DFT-r2SCAN run on an O vacancy near the interface of nitrided SiO2 on the polar faces of 4H-SiC, 2.1 Å into the amorphous SiO2 from interface 1, the Si face, (0001), of 4H-SiC against nitrided SiO2, total charge 0, reaction: Si-Si + H2O → Si-OH + H-Si (remark: one path at one site in one model; not checked against measurements) finished: relative energy of the initial state (zero: separated neutral site and H₂O gas molecule) = -0.52 eV, energy of the transition state with respect to the neutral site plus free H₂O = 0.23 eV, EFS − E(site⁰) − E(H₂O, gas) = -2.41 eV
DFT-HSE06 run on regular Ga-O bond near the interface of SiO₂ on the polar faces of GaN, 0.0 Å into the GaN from interface 1, the Ga face, (0001), of GaN against SiO2, total charge 0, reaction: Ga-O + H2O → Ga-OH + H-O (remark: one path at one site in one model; not checked against measurements) finished: relative energy of the initial state (zero: separated neutral site and H₂O gas molecule) = -1.26 eV, energy of the transition state with respect to the neutral site plus free H₂O = -1.12 eV
HISS run on regular Si-Ge bond near the interface of SiO2 on Ge(001), 0.2 Å into the amorphous SiO2 from interface 2, total charge 0, reaction: Si-Ge + H2O → Si-OH + H-Ge (remark: one path at one site in one model; the bonds that change differ from those named; not checked against measurements) finished: relative energy of the initial state (zero: separated neutral site and H₂O gas molecule) = -0.05 eV, energy of the transition state with respect to the neutral site plus free H₂O = 1.07 eV, EFS − E(site⁰) − E(H₂O, gas) = -0.07 eV
r2SCAN+rVV10 run on O vacancy near the interface of amorphous SiO₂ on monolayer MoS₂, 3.2 Å into the amorphous SiO2 from interface 1, total charge 0, reaction: Si-Si + H2O → Si-OH + H-Si (remark: one path at one site in one model; an end point may not be fully relaxed; may include a change elsewhere in the stack; the reactants have a lower arrangement; not checked against measurements) finished: relative energy of the initial state (zero: separated neutral site and H₂O gas molecule) = -0.55 eV
DFT-HSE06 run on non-defective Si-O bond near the SiO₂-on-Si₀.₅Ge₀.₅(001) interface (Si₀.₅Ge₀.₅ strained to Si), 0.6 Å into the Si0.5Ge0.5 from interface 1, total charge 0, reaction: Si-O + H2O → Si-OH + H-O (remark: one path at one site in one model; not checked against measurements) finished: relative energy of the initial state (zero: separated neutral site and H₂O gas molecule) = 0.22 eV, energy of the transition state with respect to the neutral site plus free H₂O = 1.79 eV, EFS − E(site⁰) − E(H₂O, gas) = 1.22 eV